Computed values

When a Ca_Hf center in monoclinic hafnium dioxide (charge -1, spin 1/2, about C1 symmetry, nucleus: O with 3 Hf at 2.04 to 2.19 Å, 2.74 Å from the atom with the most spin) is calculated with PBEsol on HSE06 geometries (remark: this charge is never the stable one; the sign means little, as η is near 1), the ¹⁷O quadrupole coupling constant is -1.41 MHz. We ran r2SCAN on HSE06 geometries on C on Al's site next to La on Al's site in α-Al2O3 in R-3c (charge +2, spin 1/2, about C1 symmetry, nucleus: O with 2 Al at 1.83 to 1.85 Å, 1 O at 2.08 Å and 1 La at 2.14 Å, with the most spin) and found that its ¹⁷O quadrupole coupling constant is -8.05 MHz and its ∫(ρ↑ − ρ↓) dV over the atom's Voronoi cell is 0.468 electrons. We ran r2SCAN on HSE06 geometries on a Mo_Zr center in monoclinic zirconium oxide in P2_1/c, No. 14 (charge -1, spin 3/2, about C1 symmetry, nucleus: O with 3 Zr at 2.13 to 2.26 Å and 1 Mo at 2.22 Å, 2.22 Å from the atom with the most spin) and found that its ¹⁷O quadrupole coupling constant is -0.93 MHz and its ∫(ρ↑ − ρ↓) dV over the atom's Voronoi cell is 0.064 electrons. We ran r2SCAN on HSE06 geometries on a Rh_Zn center in wurtzite zinc(II) oxide in P6_3mc, No. 186 (charge +1, spin 1, about C3v symmetry, nucleus: O with 3 Zn at 2.01 Å and 1 Rh at 2.07 Å, 2.07 Å from the atom with the most spin) and found that its ¹⁷O quadrupole coupling constant is -3.24 MHz and its ∫(ρ↑ − ρ↓) dV over the atom's Voronoi cell is -0.003 electrons. We ran r2SCAN on HSE06 geometries on the Hf_Si–S_O center in α-quartz silicon dioxide in P3_221, No. 154 (charge -1, spin 1/2, about C1 symmetry, nucleus: O with 2 Si at 1.61 to 1.62 Å, 3.39 Å from the atom with the most spin) (remark: this charge is never the stable one) and found that its ¹⁷O quadrupole coupling constant is -5.15 MHz and its ∫(ρ↑ − ρ↓) dV over the atom's Voronoi cell is 0.028 electrons. We ran r2SCAN on HSE06 geometries on a Li_Mg center in periclase (magnesia) (charge +1, spin 1, about Cs symmetry, nucleus: O with 5 Mg at 2.12 to 2.23 Å and 1 Li at 2.31 Å, with the most spin, mean of 2 alike) (remark: HSE06, which gave the structure, may spread the hole too far) and found that its ¹⁷O quadrupole coupling constant is -7.63 MHz and its ∫(ρ↑ − ρ↓) dV over the atom's Voronoi cell is 0.438 electrons. We ran r2SCAN on HSE06 geometries on the F_O–W_Hf center in ordered Hf0.5Zr0.5O2 in Pc, No. 7 (polar orthorhombic phase, Hf and Zr in alternate (001) planes, charge -1, spin 1, on the O site with 2 Hf and 1 Zr at a mean 2.11 Å, about C1 symmetry, nucleus: O with 1 W at 2.05 Å, 1 Hf at 2.11 Å and 2 Zr at 2.13 to 2.22 Å, 2.05 Å from the atom with the most spin) and found that its ¹⁷O quadrupole coupling constant is -1.67 MHz and its ∫(ρ↑ − ρ↓) dV over the atom's Voronoi cell is 0.065 electrons. When a Rh_Ge center in rutile germanium oxide in P4_2/mnm, No. 136 (charge +1, spin 1, about D2h symmetry, nucleus: O with 3 Ge at 1.88 to 1.91 Å, 3.45 Å from the atom with the most spin, mean of 4 alike) is calculated with r2SCAN on HSE06 geometries, the ¹⁷O quadrupole coupling constant is 7.85 MHz and the ∫(ρ↑ − ρ↓) dV over the atom's Voronoi cell is 0.009 electrons.